Calculated properties

compound & system & theory & result \\
\hline
isolated neutral Mn–Fe diatomic system & lowest electronic state found, spin-unrestricted & scalar-relativistic r²SCAN & ⟨S²⟩ value at R = 0.5 Å 0.76; ⟨S²⟩ value at R = 0.6 Å 3.75; ⟨S²⟩ value at R = 0.7 Å 3.77; ⟨S²⟩ value at R = 0.8 Å 3.76; ⟨S²⟩ value at R = 0.9 Å 3.77; ⟨S²⟩ value at R = 1 Å 3.77 \\
isolated neutral Zr–La diatomic system & lowest electronic state found, spin-unrestricted & scalar-relativistic r²SCAN & ⟨S²⟩ value at R = 2.4 Å 1.09 \\
isolated neutral Sc–Mn diatomic system & lowest electronic state found, spin-unrestricted & scalar-relativistic r²SCAN & ⟨S²⟩ value at R = 1.8 Å 2.66; ⟨S²⟩ value at R = 2 Å 3.25 \\
isolated neutral Al–Rh diatomic system & lowest electronic state found, spin-unrestricted & scalar-relativistic r²SCAN & ⟨S²⟩ value at R = 0.5 Å 2.01; ⟨S²⟩ value at R = 0.6 Å 2.01; ⟨S²⟩ value at R = 0.7 Å 2.01; ⟨S²⟩ value at R = 0.8 Å 2.01; ⟨S²⟩ value at R = 0.9 Å 2.01; ⟨S²⟩ value at R = 1 Å 2.01 \\